Al2 Ga1 In1 P4 [Cm] | DFT (PBE) | direction-averaged hole mass m_h (harmonic mean) 0.286 mₑ